Relaxed structures from a DFT study of Si substituting for Mo at the coincidence interface of tetragonal MoSi2(110) with β-Si3N4(0001)

They can include metastable forms and reference structures, such as a clean host or a free molecule. Learned potentials proposed many of the starting structures, and made any amorphous part.

A slab (Mo17N32Si61), relaxed in r2SCAN with the first 23 atoms held:
110
Lattice="6.7653 3.9183 0 -6.7868 3.9183 0 0 0 36.77" pbc="T T F"
N -0.237 2.461 15.292
N -4.623 2.764 15.269
Si 3.913 4.116 15.349
N -2.154 6.42 15.278
Si 1.504 2.248 15.356
Si 1.093 5.274 15.412
N 2.167 3.876 15.477
N 2.047 1.276 16.677
Si -4.085 3.576 16.692
N 4.467 5.071 16.654
Si -1.153 2.476 16.771
N -2.33 3.887 16.775
N 0.05 5.395 16.824
Si -1.728 5.633 16.766
Si 1.743 1.267 18.424
Si 4.189 4.919 18.395
Si -0.14 4.968 18.615
Si -2.494 3.752 18.793
Mo 1.912 6.416 18.927
Mo -0.333 2.449 19.139
Si 2.005 3.74 19.099
Si 6.443 3.812 19.066
Mo -2.563 6.351 19.054
Si 0.883 3.341 5.76
N 2.237 4.392 6.463
Si 0.982 5.611 6.634
Si 1.166 1.187 6.707
N -5.171 3.354 6.7
N -0.21 2.265 6.792
N -2.254 6.476 6.755
Si 3.76 3.95 7.011
N -2.359 3.872 7.985
Si -1.699 5.557 8.045
Si -1.306 2.47 8.124
Si -4.099 3.702 8.141
N 0.075 5.364 8.127
N 1.987 1.365 8.222
N 4.396 4.993 8.216
N 2.168 3.887 9.519
Si 1.442 2.278 9.57
N -0.322 2.458 9.584
N -4.606 2.809 9.556
Si 3.934 4.064 9.636
Si 1.097 5.31 9.551
N -2.133 6.365 9.589
N 1.924 1.392 11.011
Si -1.306 2.457 11.021
Si -4.123 3.693 10.996
N -2.362 3.879 10.997
N 4.442 4.922 11.049
N 0.132 5.315 11.017
Si -1.636 5.498 11.004
N -4.631 2.838 12.434
Si 1.454 2.251 12.459
N -0.31 2.439 12.454
N 2.173 3.872 12.48
Si 3.938 4.06 12.477
Si 1.118 5.301 12.471
N -2.108 6.365 12.45
N 1.956 1.384 13.89
Si -1.29 2.451 13.898
Si -4.114 3.68 13.869
N -2.35 3.877 13.934
N 4.435 4.934 13.892
N 0.127 5.307 13.926
Si -1.634 5.502 13.89
Si -3.727 3.095 21.123
Si 3.068 1.778 21.207
Si 5.297 3.09 21.205
Si 0.8 5.724 21.202
Mo 0.809 0.472 21.289
Si -1.467 1.789 21.251
Si 0.805 3.096 21.253
Mo -1.46 4.402 21.274
Mo 3.047 4.419 21.295
Si 1.933 1.135 23.491
Mo -0.324 2.437 23.523
Mo 4.187 2.448 23.517
Si -2.577 3.758 23.454
Si 1.943 3.76 23.468
Si 6.459 3.755 23.463
Si -0.344 5.049 23.478
Si 4.178 5.054 23.504
Mo 1.926 6.366 23.525
Si -1.447 1.805 25.745
Si 3.079 1.789 25.74
Si 0.796 3.103 25.744
Si 5.322 3.086 25.738
Mo 0.809 0.491 25.775
Si -3.718 3.096 25.764
Mo -1.457 4.405 25.755
Mo 3.063 4.399 25.776
Si 0.803 5.714 25.765
Si 1.92 1.132 28.019
Mo -0.333 2.462 28.003
Si 1.952 3.758 28.024
Si 6.465 3.765 28.022
Si 4.173 5.043 28.021
Mo -2.582 6.346 28.002
Mo 1.926 6.363 28.05
Si -2.555 3.769 28.066
Si -0.359 5.04 28.058
Mo 0.783 0.538 30.185
Si -1.432 1.766 30.217
Si 3.053 1.821 30.212
Si 0.818 3.068 30.214
Si 5.304 3.123 30.217
Mo 3.089 4.351 30.185
Si -3.778 3.058 30.328
Si 0.866 5.752 30.328

A slab (Mo17N32Si61), relaxed in r2SCAN with the first 23 atoms held:
110
Lattice="6.7653 3.9183 0 -6.7868 3.9183 0 0 0 36.77" pbc="T T F"
N -0.237 2.461 15.292
N -4.623 2.764 15.269
Si 3.913 4.116 15.349
N -2.154 6.42 15.278
Si 1.504 2.248 15.356
Si 1.093 5.274 15.412
N 2.167 3.876 15.477
N 2.047 1.276 16.677
Si -4.085 3.576 16.692
N 4.467 5.071 16.654
Si -1.153 2.476 16.771
N -2.33 3.887 16.775
N 0.05 5.395 16.824
Si -1.728 5.633 16.766
Si 1.743 1.267 18.424
Si 4.189 4.919 18.395
Si -0.14 4.968 18.615
Si -2.494 3.752 18.793
Mo 1.912 6.416 18.927
Mo -0.333 2.449 19.139
Si 2.005 3.74 19.099
Si 6.443 3.812 19.066
Mo -2.563 6.351 19.054
Si 1.304 2.094 6.347
N 1.474 4.032 6.385
Si 2.986 4.888 6.526
Si 5.275 4.253 6.648
N -0.495 1.774 6.73
N 2.13 6.426 6.833
N -0.99 6.499 6.766
Si 0.624 5.549 6.909
N -2.372 3.876 7.936
N 1.93 1.36 8.052
Si -1.345 2.434 8.104
Si -4.15 3.677 8.062
N 4.296 4.866 8.102
Si -1.586 5.46 8.174
N 0.048 5.058 8.431
Si 1.424 2.184 9.499
N -0.357 2.363 9.534
N -4.618 2.809 9.563
N 2.155 3.808 9.563
Si 3.877 3.996 9.594
N -2.138 6.344 9.559
Si 1.152 5.241 9.693
N 1.911 1.364 10.982
Si -1.321 2.413 10.998
Si -4.128 3.678 10.998
N -2.355 3.858 10.966
N 4.413 4.885 10.995
Si -1.627 5.471 11.026
N 0.135 5.306 11.098
Si 1.448 2.237 12.44
N -0.32 2.408 12.426
N -4.616 2.826 12.443
N -2.122 6.354 12.44
N 2.165 3.862 12.485
Si 3.925 4.051 12.464
Si 1.124 5.299 12.527
N 1.953 1.381 13.876
Si -1.287 2.442 13.894
Si -4.11 3.68 13.878
N -2.345 3.874 13.919
N 4.435 4.926 13.873
N 0.119 5.308 13.945
Si -1.641 5.5 13.9
Si -3.728 3.095 21.123
Si 3.068 1.778 21.208
Si 5.295 3.091 21.205
Si 0.799 5.725 21.203
Mo 0.808 0.473 21.289
Si -1.468 1.789 21.251
Si 0.804 3.096 21.254
Mo -1.461 4.402 21.275
Mo 3.046 4.419 21.295
Si 1.932 1.136 23.492
Mo -0.325 2.438 23.524
Mo 4.186 2.449 23.517
Si -2.578 3.759 23.455
Si 1.942 3.761 23.469
Si 6.458 3.756 23.463
Si -0.346 5.05 23.479
Si 4.177 5.055 23.504
Mo 1.925 6.366 23.525
Si -1.448 1.805 25.746
Si 3.078 1.789 25.741
Si 0.795 3.104 25.744
Si 5.321 3.086 25.739
Mo 0.808 0.492 25.775
Si -3.719 3.097 25.765
Mo -1.458 4.405 25.756
Mo 3.062 4.4 25.777
Si 0.802 5.715 25.765
Si 1.919 1.133 28.02
Mo -0.334 2.463 28.004
Si 1.951 3.759 28.024
Si 6.464 3.766 28.023
Si 4.172 5.044 28.022
Mo -2.583 6.347 28.003
Si -2.556 3.77 28.066
Si -0.36 5.04 28.058
Mo 1.925 6.364 28.05
Mo 0.782 0.539 30.185
Si -1.433 1.766 30.218
Si 3.052 1.822 30.212
Si 0.817 3.069 30.215
Si 5.303 3.124 30.217
Mo 3.088 4.352 30.186
Si -3.779 3.059 30.328
Si 0.865 5.753 30.329
